When the aqueous equilibrium [Ce(C5H7O2)(H2O)6]³⁺ + H2O ⇌ [Ce(C5H7O2)(OH)(H2O)6]²⁺ + H⁺ (ligand, in any protonation state: acetylacetonate) is calculated with ωB97M-V/SMD//B3LYP-D4 with 12 explicit outer waters (remark: this method missed its lab check; the method's mean absolute error on like measurements is 1.6 log units), the pKa at 25 °C is 2.5 and the standard Gibbs energy of reaction at 25 °C is 14.5 kJ/mol.
When the aqueous equilibrium [Sn(C2H4NO2)(H2O)2]⁺ ⇌ [Sn(C2H4NO2)(OH)(H2O)] + H⁺ (ligand, in any protonation state: glycinate) is calculated with LC-ωPBE-D3(BJ)/SMD//B3LYP-D4 with no outer waters and a literature proton hydration energy (remark: the same calculation in ωB97M-V/SMD missed its lab check; the method's mean absolute error on like measurements is 4.1 log units), the pKa at 25 °C is 3.3.
When the ionization of [Au(CH₂N₅)(H₂O)] in water to its conjugate base [Au(CH₂N₅)(OH)]⁻ and H⁺ (ligand, in any protonation state: 5-aminotetrazolate) is calculated with DLPNO-CCSD(T)/CBS//B3LYP-D4 plus ωB97M-V/SMD solvation with no outer waters and a literature proton hydration energy (remark: the same calculation in ωB97M-V/SMD missed its lab check; the method's mean absolute error on like measurements is 4.4 log units), the pKa at 25 °C is 5.0.
We ran ωB97M-V/SMD//B3LYP-D4 with no outer waters and a literature proton hydration energy on the ionization equilibrium [Ru(C₃H₂O₄)(H₂O)₄] + H₂O ⇌ H⁺ + [Ru(C₃H₂O₄)(OH)(H₂O)₄]⁻ in water (ligand, in any protonation state: malonate) (remark: this method missed its lab check; the method's mean absolute error on like measurements is 4.1 log units) and found that its pKa at 25 °C is 15.6 and its standard Gibbs energy of reaction at 25 °C is 88.9 kJ/mol.
We ran ωB97M-V/SMD//B3LYP-D4 with no outer waters and a literature proton hydration energy on the aqueous equilibrium [As(C2H4NO2)(OH)5]⁻ ⇌ [AsO3(C2H4NO2)]²⁻ + 2 H2O + H⁺ (ligand, in any protonation state: glycinate) (remark: this method missed its lab check; the method's mean absolute error on like measurements is 4.1 log units) and found that its pKa at 25 °C is 7.9 and its standard Gibbs energy of reaction at 25 °C is 45.4 kJ/mol.
When the aqueous ionization of [Pb(C₂H₄NO₂)(H₂O)₃]⁺ to [Pb(C₂H₄NO₂)(OH)(H₂O)] and H⁺ accompanied by H₂O loss (ligand, in any protonation state: glycinate) is calculated with PBE0-D3(BJ)/SMD//B3LYP-D4 with 12 explicit outer waters (remark: the same calculation in ωB97M-V/SMD missed its lab check; the method's mean absolute error on like measurements is 2.2 log units), the pKa at 25 °C is 4.0.
When [In(C₂HO₄)(H₂O)₅]²⁺ = [In(C₂O₄)(H₂O)₄]⁺ + H₂O + H⁺ (aqueous) (ligand, in any protonation state: oxalate) is calculated with ωB97M-V/SMD//B3LYP-D4 with no outer waters and a literature proton hydration energy (remark: this method missed its lab check; the method's mean absolute error on like measurements is 4.1 log units), the pKa at 25 °C is -7.1 and the standard Gibbs energy of reaction at 25 °C is -40.8 kJ/mol.
When the aqueous ionization of [Ca(C₅H₇O₂)(H₂O)₅]⁺ to [Ca(C₅H₇O₂)(OH)(H₂O)₃] and H⁺ accompanied by H₂O loss (ligand, in any protonation state: acetylacetonate) is calculated with LC-ωPBE-D3(BJ)/SMD//B3LYP-D4 with no outer waters and a literature proton hydration energy (remark: the same calculation in ωB97M-V/SMD missed its lab check; the method's mean absolute error on like measurements is 4.1 log units), the pKa at 25 °C is 16.6.
When the ionization of [Sn(H₂PO₄)(OH)₃(H₂O)₂] in water to its conjugate base [Sn(HPO₄)(OH)₃(H₂O)₂]⁻ and H⁺ (ligand, in any protonation state: phosphate) is calculated with DLPNO-CCSD(T)/CBS//B3LYP-D4 plus ωB97M-V/SMD solvation with no outer waters and a literature proton hydration energy (remark: the same calculation in ωB97M-V/SMD missed its lab check; the method's mean absolute error on like measurements is 4.4 log units), the pKa at 25 °C is 2.7.
When H⁺ release from aqueous [Pd(C₅H₇O₂)(H₂O)₂]⁺ to form dissolved [Pd(C₅H₇O₂)(OH)(H₂O)] (ligand, in any protonation state: acetylacetonate) is calculated with ωB97M-V/SMD//B3LYP-D4 with no outer waters and a literature proton hydration energy (remark: this method missed its lab check; the method's mean absolute error on like measurements is 4.1 log units; a structure keeps a stray imaginary mode), the pKa at 25 °C is 3.5 and the standard Gibbs energy of reaction at 25 °C is 19.9 kJ/mol.
When [Zr(C₄H₄O₆)(H₂O)₆]²⁺ = [Zr(C₄H₄O₆)(OH)(H₂O)₄]⁺ + H₂O + H⁺ (aqueous) (ligand, in any protonation state: L-tartrate) is calculated with ωB97M-V/SMD//B3LYP-D4 with no outer waters and a literature proton hydration energy (remark: this method missed its lab check; the method's mean absolute error on like measurements is 4.1 log units), the pKa at 25 °C is -2.4 and the standard Gibbs energy of reaction at 25 °C is -13.6 kJ/mol.
We ran PBE0-D3(BJ)/SMD//B3LYP-D4 with 12 explicit outer waters on the aqueous equilibrium [La(H3SiO4)(H2O)7]²⁺ ⇌ [La(H3SiO4)(OH)(H2O)6]⁺ + H⁺ (ligand, in any protonation state: silicate) (remark: the same calculation in ωB97M-V/SMD missed its lab check; the method's mean absolute error on like measurements is 2.2 log units) and found that its pKa at 25 °C is 7.1.